DFT results

formula  space group  functional  result
Li4HI5  No. 8  HSE06 hybrid DFT  calculated band gap 4.00 eV
CsMn4Cl9  No. 88  r2SCAN+U+rVV10  volume 24.7 Å³/atom
PrBi2O4I  No. 123  r2SCAN meta-GGA  field gradient Vzz (Bi) -17.0 ×10²¹ V/m²; field gradient's asymmetry (Bi) 0.00; quadrupole coupling size (Bi) 174 MHz; highest NQR line (Bi) 29.0 MHz; field gradient Vzz (O) 7.68 ×10²¹ V/m²; field gradient's asymmetry (O) 0.81
Au2InSb  No. 187  HSE06 hybrid DFT  calculated band gap 0.00 eV
Ca2Sc2Bi2As  I4/mmm  r2SCAN+rVV10  resistivity times mean free path along worst axis 184 ×10⁻¹⁶ Ω m²
TlCeBr6  R-3  HSE06 hybrid DFT  calculated band gap 0.64 eV
Ag2Sc2GeO6  No. 12  HSE06 hybrid DFT  calculated least direct gap 3.66 eV; calculated band gap with spin-orbit coupling 3.31 eV
Ba3PuTi2O9  No. 164  r2SCAN meta-GGA  mean electron mass 13.00 m_e